Crystal & Space group & System & Method & Remark & ²⁷Al isotropic hyperfine coupling constant [MHz] & ²⁷Al dipolar hyperfine coupling b (A$_{∥}$ = a$_{iso}$ + 2b) [MHz] \\
\hline
alpha-aluminum(III) oxide & R$\bar{3}$c & Mg–N complex (MgAl–NO), charge 0, spin 1, about C1 symmetry, nucleus: Al with 5 O at 1.84 to 1.97 Å and 1 N at 1.91 Å, 1.91 Å from the atom with the most spin & DD-PBE0 on HSE06 geometries & the isotropic part lacks core polarization & -20.3 & 1.40 \\
wurtzite AlN & P63mc & O on N's site next to Ti on Al's site, charge +1, spin 1/2, about Cs symmetry, nucleus: Al with 4 N at 1.87 to 1.90 Å, 3.16 Å from the atom with the most spin, mean of 2 alike & PBEsol on HSE06 geometries & the isotropic part lacks core polarization & 13.9 & 1.06 \\